Q: What does r2SCAN give for Pd on Ge's site in diamond-cubic Ge [Fd-3m] (in its lowest form at each charge) (remark: the spin is unsure)?
A: The acceptor level (0/−1) above Ev is 0.34 eV, the pressure dependence of the (0/-1) level above EV, d(ET − EV)/dP is 7 meV/GPa and the d[EC − ε(0/-1)]/dP is 39 meV/GPa.